{"formula": "Rb2CuAuCl6", "sg": "I4/mmm", "case": "(100) surface, 7.0 Å film", "xc": "DFT (r2SCAN)", "electron affinity (EA) [eV]": 5.23}
{"formula": "ferroelectric lithium metatantalate", "sg": "R3c, rhombohedral", "case": "Te_Ta, 25% Te-doped", "xc": "r2SCAN+D3(BJ)", "net magnetic moment of the simulation cell (spin only) [Bohr magnetons]": 1, "largest single-site spin moment (m_max) [Bohr magnetons]": 0.166}
{"formula": "monoclinic Ni2Pt4Fe3", "sg": "C2/m, monoclinic", "case": "(100) face, 7.8-Å-thick slab", "xc": "hybrid DFT (HSE06)", "remark": "doubtful: the cells may be in different spin or electronic states, so their differences needn't come from the stated change", "mean density of states in a window of roughly ±0.2 eV centred on E_F [states/eV per atom]": 0.276, "spin polarisation in the vicinity of the Fermi level [%]": -7.07}
{"formula": "HfCrP", "sg": "Pnma", "xc": "DFT-PBEsol", "cell volume per atom [A^3/atom]": 14.0}
{"formula": "rhombohedral NiPtSr2O6", "sg": "R-3, rhombohedral", "case": "(11-20) face, 11.1-Å-thick slab", "xc": "DFT-PBEsol", "electron work function [eV]": 5.31}
{"formula": "tetragonal In5Co", "sg": "I4/mcm, tetragonal", "case": "(100) face, 3.5-Å-thick slab", "xc": "DFT (r2SCAN)", "remark": "doubtful", "electron work function [eV]": 3.83}
{"formula": "monoclinic Cd3BPO7", "sg": "Cm, monoclinic", "xc": "SevenNet-l3i5 (machine-learned potential)", "cell volume per atom [A^3/atom]": 13.8}
{"formula": "Ga4Si2TeSe", "sg": "I-4", "xc": "MS-PBEl", "cell volume per atom [A^3/atom]": 24.7}
{"formula": "tetragonal Hf3Te2", "sg": "I4/mmm, tetragonal", "case": "Zn_Hf (10-fold site), 1 out of 15", "xc": "r2SCAN+D3(BJ)", "energy of substitution [eV]": 1.18}
{"formula": "tetragonal Cu2CeSi2", "sg": "I4/mmm, tetragonal", "case": "(100) face, 6.0-Å-thick slab", "xc": "MACE-MPA-0 (machine-learned potential)", "surface energy γ [J/m²]": 1.45}
{"formula": "quaternary Heusler CoFeCrGe", "case": "(110) face, 8.0-Å-thick slab", "xc": "BEEF-vdW", "remark": "doubtful: it includes the strain energy of another functional's geometry", "surface energy γ [J/m²]": 1.91}
{"formula": "rhombohedral BiLuO3", "sg": "R3c, rhombohedral", "case": "(11-20) face, 11.8-Å-thick slab", "xc": "DFT (r2SCAN)", "surface energy γ [J/m²]": 1.12}
{"formula": "tetragonal Al3ZnY4", "sg": "P4/mmm, tetragonal", "case": "(110) face, 10.0-Å-thick slab", "xc": "HSEsol", "electron work function [eV]": 3.45}
{"formula": "hexagonal Sn2In3NiY3", "sg": "P-62m, hexagonal", "case": "(10-10) face, 19.5-Å-thick slab", "xc": "DFT-PBEsol", "surface energy γ [J/m²]": 0.88}
{"formula": "tetragonal AlSr3O4F", "sg": "I4/mcm, tetragonal", "case": "Ca_Sr (10-fold site), 1 out of 12", "xc": "DD-PBE0", "theoretical largest energy gap near the Fermi level [eV]": 6.939, "theoretical E_gap (HOMO-LUMO) [eV]": 6.939}
{"formula": "AuGaS2", "sg": "R-3m", "case": "(11-20) surface, 7.2 Å film", "xc": "DFT-PBEsol", "electron affinity (EA) [eV]": 4.29}